Computed values

Calculations on tetragonal Al4SnSb2Te (I-42m, No. 121) (temperature: 300) with Boltzmann equation in PET-MAD, on a structure that the potential relaxed and DFT didn't yield a κ_ph at 300 K along the most thermally conductive direction, from the BTE using a machine learning potential (MLP) of 30.33 W/mK, a LTC in the most thermally resistive direction at 300 K from the phonon Boltzmann equation with MLIP force constants of 28.50 W/mK, a max-to-min anisotropy ratio of the phonon thermal conductivity at 300 K from BTE calculations with a machine-learned force field of 1.06, an isotopically pure mean κ_L at 300 K (MLIP, BTE) of 32.13 W/mK, a fractional contribution of the wave-like channel to κ_ph at T = 300 K from the BTE using a machine-learning potential (MLP) of 0.29 % and a fractional four-phonon scattering rate Γ_4/Γ_tot of heat-carrying phonons at 300 K from the Boltzmann transport equation (BTE) using an ML interatomic potential of 17.5 %.